First-principles data

[r2SCAN] amorphous Hf0.6Mg0.4O1.6/4H-SiC insulator-semiconductor interface (remark: a learned potential made the glass): mass density of the insulator = 7.27 g cm⁻³, insulator ε_∞ = 3.67
[r2SCAN] amorphous Y0.8Al0.2O1.5/GaN insulator-semiconductor interface (remark: a learned potential made the glass): mass density of the insulator = 4.63 g cm⁻³, insulator ε_∞ = 3.57
[r2SCAN] amorphous Hf0.7Ca0.3O1.7 on 4H-SiC (remark: a learned potential made the glass): mass density of the insulator = 7.23 g cm⁻³, insulator ε_∞ = 3.72
[r2SCAN] amorphous Si0.9Sc0.1O1.95 on GaN (remark: a learned potential made the glass): mass density of the insulator = 2.34 g cm⁻³, insulator ε_∞ = 2.26